Simulation summary

Y₂TiO₅ in Pnma
functional: G0W0 from r²SCAN (with r²SCAN's spin-orbit coupling added)
smallest direct bandgap in single-shot GW (G₀W₀) with spin–orbit effects: 4.23 eV
calculated difference between the direct and fundamental band gaps (G0W0+SOC): 0.00 eV